First-principles data

Compound	Case	Theory	Remark	Result
InGaZnO4 in the amorphous phase	O atom (bonded to 2 In and 2 Zn; 3.32 Å from the defect) at interstitial H (charge +1; as a hydroxyl; nearest metals Ga at 2.4 Å, Ga at 2.5 Å, Zn at 2.7 Å, Ga at 3.0 Å and Ga at 3.1 Å)	r²SCAN	not checked against measurements; a learned potential made the glass; without the cell's charged background, about 0.2 eV higher per unit of positive charge; with the core hole its sign may differ	initial-state O 1s binding energy relative to the average for oxygen in the defect-free film -0.54 eV; initial-state contribution to the O 1s binding energy shift, referenced to the same atom with no defect present -0.03 eV
OH-terminated α-cristobalite SiO2(101) (4.9 single silanols/nm²)	etch step (*CH2)(*O)2SiF + CH3F(g) → (*O)2SiF2 + *CH2(CH3) (CH3F breaking the Si-C back bond; CH2 in place of one of the site's O neighbours), periodic surface cell, 1.63 nm² in area	HSE06-D3(BJ)//r2SCAN+rVV10	r2SCAN+rVV10 missed its lab check on barriers; the product probably lies well above its usual form	barrier height for the reverse reaction 4.11 eV